crystal	space group	case	functional	remark	effective mass of electrons [m_e]
cubic lead aluminum tantalum oxide (Pb$_{2}$AlTaO$_{6}$)	#225	-	revPBE	-	0.28
monoclinic B$_{4}$N$_{3}$P	#8	-	r2SCAN	-	0.36
monoclinic HfTi$_{2}$SiO$_{8}$	#6	-	r2SCAN	-	1.23
CdMg3SeS3	Pmm2	-	PBEsol	-	0.22
B8P3N5	Cm	-	PBEsol	doubtful	0.41
rhombohedral Cu$_{3}$TaSeS$_{3}$	#160	-	r2SCAN	-	1.18
3R-MoS2	R3m	sheet, 3 layers	rev-vdW-DF2	doubtful	0.47
3R-WS2	R3m	sheet, 2 layers	r2SCAN+D3(BJ)	-	0.30
monoclinic Be$_{2}$CdZnTe$_{3}$Se	#8	-	PBEsol	-	0.18
hexagonal boron nitride	#187	two-dimensional (2D) nanosheet, 2 ML	LDA	doubtful	0.49
cubic sodium silver iodide (NaAg$_{3}$I$_{4}$)	#215	-	r2SCAN	-	0.25
cubic cesium potassium sodium selenide (CsK$_{3}$Na$_{4}$Se$_{4}$)	#215	-	PBEsol+D3	-	0.28